Computed values

amorphous-phase InGaZnO4, O atom (bonded to 2 In and 2 Ga at 1.96 to 2.17 Å), defect-free, melt-quenched sample 7
functional: r2SCAN
remark: such values missed their lab check; a learned potential made the glass
NQCC C_Q for ¹⁷O: 1.35 MHz
electric field gradient asymmetry parameter: 0.34